Computed values

When the neutral fluorine vacancy in ZrSnF6 (space group #13) (4g site at (0.31, 0.17, 0.81), under F-rich conditions) is calculated with r2SCAN+rVV10, the unrelaxed formation energy is 5.96 eV and the change of net moment is 1 μB. We ran r2SCAN on a (0001)-oriented cesium lead fluorocarbonate surface (space group #187) (PbCO3 termination above CsF, from the bulk band edges) and found that its electron affinity is 2.25 eV. When migration of the F_O–V_O pair in bixbyite diindium trioxide (3+ charge state) is calculated with r2SCAN (remark: The guest and the vacancy have formal charges of one sign, so they may repel, and be kept together only by the definition; this method missed its lab check), the migration barrier (in all three dimensions) is 1.07 eV. When a (112)-oriented aluminium orthovanadate surface (space group #82) (half a layer of O termination above 2 O and AlV, from the bulk band edges) is calculated with r2SCAN, the electron affinity is 5.06 eV.